Computed values

* a-InGaZnO4 obtained at a quenching rate of 270 K ps⁻¹, Zn atom (neighbours O at 1.94, 2.07 and 2.08 Å; nearest metal In at 2.82 Å; 1.66 Å from the defect) with the most spin in its sphere at an O vacancy holding one H (charge 0; as H on metal; the missing O was bonded to 1 In, 1 Ga and 1 Zn; nearest metals Zn at 1.7 Å, In at 2.1 Å, Ga at 2.5 Å, Zn at 3.2 Å and Zn at 3.5 Å): LAK on r2SCAN geometries (remark: not checked against measurements; a learned potential made the glass; the isotropic part lacks core polarization; this form is never the stable one in HSE06) Fermi contact term a_iso for ⁶⁷Zn 406 MHz, ⁶⁷Zn hyperfine principal value (smallest in magnitude) 395 MHz, intermediate-magnitude principal component of the zinc-67 hyperfine interaction 396 MHz, largest-magnitude principal value of the ⁶⁷Zn hyperfine tensor 428 MHz
* amorphous Ga-Zn oxide (Ga:Zn = 1:2), Zn atom (neighbours O at 1.92, 1.97, 1.99 and 2.14 Å; nearest metal Ga at 3.00 Å; 4.4 Å from the defect) at an O vacancy (charge +1; the missing O was bonded to 4 Zn; nearest metals Zn at 1.7 Å, Zn at 1.7 Å, Zn at 2.2 Å, Zn at 3.2 Å and Zn at 3.3 Å): HSE06 on r2SCAN geometries (remark: not checked against measurements; a learned potential made the glass; the structure isn't a minimum in HSE06; the isotropic part lacks core polarization; this form is never the stable one in HSE06) Fermi contact term a_iso for ⁶⁷Zn 9.7 MHz, ⁶⁷Zn hyperfine principal value (smallest in magnitude) 8.9 MHz, intermediate-magnitude principal component of the zinc-67 hyperfine interaction 9.0 MHz, largest-magnitude principal value of the ⁶⁷Zn hyperfine tensor 11.1 MHz
* gallium zinc oxide (amorphous, 1 Ga per 5 Zn), Zn atom (neighbours O at 1.95, 1.96, 1.98 and 2.12 Å; nearest metal Zn at 2.75 Å; 2.27 Å from the defect) at an O vacancy (charge +1; the missing O was bonded to 1 Ga and 3 Zn; nearest metals Ga at 1.8 Å, Zn at 2.3 Å, Zn at 2.3 Å, Zn at 2.4 Å and Zn at 3.5 Å): LAK on r2SCAN geometries (remark: not checked against measurements; a learned potential made the glass; the isotropic part lacks core polarization; this form is never the stable one in HSE06) Fermi contact term a_iso for ⁶⁷Zn -7.5 MHz, ⁶⁷Zn hyperfine principal value (smallest in magnitude) -4.3 MHz, intermediate-magnitude principal component of the zinc-67 hyperfine interaction -8.3 MHz, largest-magnitude principal value of the ⁶⁷Zn hyperfine tensor -9.8 MHz
* In-Ga-Zn oxide (amorphous, 1:1:4 metal atomic ratio), Zn atom (neighbours O at 1.87, 2.01 and 2.17 Å; H at 1.63 Å; nearest metal Ga at 2.62 Å; 1.37 Å from the defect) at an O vacancy holding one H (charge 0; as H on metal; the missing O was bonded to 2 Ga and 2 Zn; nearest metals Zn at 1.4 Å, Ga at 1.9 Å, Ga at 2.3 Å, Zn at 2.6 Å and Zn at 3.0 Å): HSE06 on r2SCAN geometries (remark: not checked against measurements; a learned potential made the glass; the isotropic part lacks core polarization; this form is never the stable one in HSE06) Fermi contact term a_iso for ⁶⁷Zn -13.4 MHz, ⁶⁷Zn hyperfine principal value (smallest in magnitude) -9.8 MHz, intermediate-magnitude principal component of the zinc-67 hyperfine interaction -12.6 MHz, largest-magnitude principal value of the ⁶⁷Zn hyperfine tensor -17.7 MHz
* In-Ga-Zn oxide (amorphous, 1:3:6 metal atomic ratio), Zn atom (neighbours O at 1.84, 1.90 and 1.98 Å; nearest metal Ga at 2.68 Å; 2.21 Å from the defect) at an O vacancy (charge +1; the missing O was bonded to 2 Ga and 2 Zn; nearest metals Ga at 1.8 Å, Zn at 2.2 Å, Zn at 2.4 Å, Ga at 3.0 Å and Zn at 3.1 Å): r²SCAN (remark: not checked against measurements; a learned potential made the glass; it may ionize in a larger cell; the isotropic part lacks core polarization; this form is never the stable one in HSE06) Fermi contact term a_iso for ⁶⁷Zn 18.8 MHz, ⁶⁷Zn hyperfine principal value (smallest in magnitude) 13.0 MHz, intermediate-magnitude principal component of the zinc-67 hyperfine interaction 15.0 MHz, largest-magnitude principal value of the ⁶⁷Zn hyperfine tensor 28.2 MHz
* gallium zinc oxide (amorphous, 1 Ga per 1 Zn), Zn atom (neighbours O at 1.94, 2.02, 2.03 and 2.11 Å; H at 1.89 Å; nearest metal Zn at 2.80 Å; 1.89 Å from the defect) at interstitial H (charge 0; as H on metal; nearest metals Zn at 1.8 Å, Zn at 1.9 Å, Ga at 2.5 Å, Ga at 3.2 Å and Zn at 3.5 Å): HSE06 on r2SCAN geometries (remark: a learned potential made the glass; the structure isn't a minimum in HSE06; the isotropic part lacks core polarization; this form is never the stable one in HSE06) Fermi contact term a_iso for ⁶⁷Zn -31.6 MHz, ⁶⁷Zn hyperfine principal value (smallest in magnitude) -22.7 MHz, intermediate-magnitude principal component of the zinc-67 hyperfine interaction -32.3 MHz, largest-magnitude principal value of the ⁶⁷Zn hyperfine tensor -39.8 MHz
* In-Ga-Zn oxide (amorphous, 1:2:1 metal atomic ratio), Zn atom (neighbours O at 1.92, 2.01, 2.05 and 2.14 Å; nearest metal Ga at 2.82 Å; 1.84 Å from the defect) at an O vacancy (charge +1; the missing O was bonded to 1 In and 2 Zn; nearest metals Zn at 1.8 Å, In at 1.8 Å, Zn at 1.9 Å, Ga at 3.5 Å and Ga at 3.7 Å): HSE06 on r2SCAN geometries (remark: not checked against measurements; a learned potential made the glass; the isotropic part lacks core polarization; this form is never the stable one in HSE06) Fermi contact term a_iso for ⁶⁷Zn 52.7 MHz, ⁶⁷Zn hyperfine principal value (smallest in magnitude) 48.4 MHz, intermediate-magnitude principal component of the zinc-67 hyperfine interaction 50.4 MHz, largest-magnitude principal value of the ⁶⁷Zn hyperfine tensor 59.3 MHz
* gallium zinc oxide (amorphous, 2 Ga per 1 Zn), Zn atom (neighbours O at 1.82 and 1.97 Å; nearest metal Ga at 2.58 Å; 1.52 Å from the defect) with the most spin in its sphere at an O vacancy (charge +1; the missing O was bonded to 1 Ga and 2 Zn; nearest metals Zn at 1.5 Å, Ga at 2.0 Å, Zn at 2.8 Å, Ga at 3.0 Å and Zn at 3.1 Å): LAK on r2SCAN geometries (remark: not checked against measurements; a learned potential made the glass; the isotropic part lacks core polarization; this form is never the stable one in HSE06) Fermi contact term a_iso for ⁶⁷Zn 389 MHz, ⁶⁷Zn hyperfine principal value (smallest in magnitude) 374 MHz, intermediate-magnitude principal component of the zinc-67 hyperfine interaction 381 MHz, largest-magnitude principal value of the ⁶⁷Zn hyperfine tensor 412 MHz
* indium zinc oxide (amorphous, 1 In per 3 Zn), Zn atom (neighbours O at 1.92, 1.93 and 2.03 Å; H at 1.61 Å; nearest metal Zn at 2.64 Å; 1.61 Å from the defect) at an O vacancy holding two H (charge +1; as two H on metals; the missing O was bonded to 2 In and 2 Zn; nearest metals Zn at 1.8 Å, Zn at 2.4 Å, In at 2.5 Å, In at 2.6 Å and Zn at 2.7 Å): LAK on r2SCAN geometries (remark: a learned potential made the glass; the structure isn't a minimum in HSE06; the isotropic part lacks core polarization; this form is never the stable one in HSE06) Fermi contact term a_iso for ⁶⁷Zn 23.5 MHz, ⁶⁷Zn hyperfine principal value (smallest in magnitude) 19.1 MHz, intermediate-magnitude principal component of the zinc-67 hyperfine interaction 21.4 MHz, largest-magnitude principal value of the ⁶⁷Zn hyperfine tensor 30.1 MHz
* In-Ga-Zn oxide (amorphous, 1:1:2 metal atomic ratio), Zn atom (neighbours O at 1.88, 1.90 and 1.99 Å; nearest metal Zn at 2.75 Å; 2.03 Å from the defect) at an O vacancy (charge +1; the missing O was bonded to 2 In and 2 Zn; nearest metals In at 2.0 Å, Zn at 2.0 Å, In at 2.5 Å, Zn at 2.6 Å and Zn at 3.5 Å): LAK on r2SCAN geometries (remark: not checked against measurements; a learned potential made the glass; the isotropic part lacks core polarization; this form is never the stable one in HSE06) Fermi contact term a_iso for ⁶⁷Zn -21.6 MHz, ⁶⁷Zn hyperfine principal value (smallest in magnitude) -12.3 MHz, intermediate-magnitude principal component of the zinc-67 hyperfine interaction -23.4 MHz, largest-magnitude principal value of the ⁶⁷Zn hyperfine tensor -29.1 MHz
* In-Ga-Zn oxide (amorphous, 3:2:1 metal atomic ratio), Zn atom (neighbours O at 1.93, 1.96 and 2.05 Å; nearest metal Ga at 2.48 Å; 2.25 Å from the defect) at an O vacancy (charge +1; the missing O was bonded to 1 In, 1 Ga and 2 Zn; nearest metals Ga at 1.9 Å, Zn at 2.2 Å, Zn at 2.2 Å, In at 2.4 Å and In at 3.5 Å): r²SCAN (remark: not checked against measurements; a learned potential made the glass; it may ionize in a larger cell; the isotropic part lacks core polarization; this form is never the stable one in HSE06) Fermi contact term a_iso for ⁶⁷Zn 313 MHz, ⁶⁷Zn hyperfine principal value (smallest in magnitude) 298 MHz, intermediate-magnitude principal component of the zinc-67 hyperfine interaction 302 MHz, largest-magnitude principal value of the ⁶⁷Zn hyperfine tensor 338 MHz
* indium zinc oxide (amorphous, 1 In per 1 Zn), Zn atom (neighbours O at 1.97, 1.98, 2.04, 2.06 and 2.15 Å; nearest metal Zn at 2.81 Å; 3.72 Å from the defect) at interstitial H (charge 0; as H on metal; nearest metals Zn at 1.8 Å, Zn at 1.8 Å, In at 3.6 Å, In at 3.6 Å and Zn at 3.6 Å): LAK on r2SCAN geometries (remark: a learned potential made the glass; the isotropic part lacks core polarization; this form is never the stable one in HSE06) Fermi contact term a_iso for ⁶⁷Zn -6.0 MHz, ⁶⁷Zn hyperfine principal value (smallest in magnitude) -4.7 MHz, intermediate-magnitude principal component of the zinc-67 hyperfine interaction -6.2 MHz, largest-magnitude principal value of the ⁶⁷Zn hyperfine tensor -7.1 MHz
* In-Ga-Zn oxide (amorphous, 1:3:2 metal atomic ratio), Zn atom (neighbours O at 1.87, 1.91 and 2.07 Å; nearest metal In at 2.93 Å; 2.19 Å from the defect) at an O vacancy (charge +1; the missing O was bonded to 2 In, 1 Ga and 1 Zn; nearest metals In at 2.1 Å, Zn at 2.2 Å, In at 2.4 Å, Ga at 3.0 Å and Zn at 3.1 Å): HSE06 on r2SCAN geometries (remark: not checked against measurements; a learned potential made the glass; the isotropic part lacks core polarization; this form is never the stable one in HSE06) Fermi contact term a_iso for ⁶⁷Zn 175 MHz, ⁶⁷Zn hyperfine principal value (smallest in magnitude) 166 MHz, intermediate-magnitude principal component of the zinc-67 hyperfine interaction 168 MHz, largest-magnitude principal value of the ⁶⁷Zn hyperfine tensor 190 MHz